Calculated properties

We ran PBEsol on CoNi3GeSi3 in Pm (fixed PdNi3GeSi3 cell) and found that its DOS within ~0.2 eV of EF is 0.320 states/eV per atom.
We ran SCAN on VWN2 in P-6m2 and found that its DOS within ~0.2 eV of EF is 0.485 states/eV per atom and its ⟨vF⟩ is 4.455 10⁵ m/s.
When PtNiGeSi in Pmn21 (uniaxial [010] strain of +3%) is calculated with LDA, the DOS within ~0.2 eV of EF is 0.270 states/eV per atom, the strain energy is 5.172 meV atom⁻¹ and the applied uniaxial stress (σ > 0 for tension) is 3.517 GPa.
When titanium sulfide (TiS) in P-6m2 is calculated with r2SCAN (remark: doubtful), the DOS within ~0.2 eV of EF is 0.157 states/eV per atom.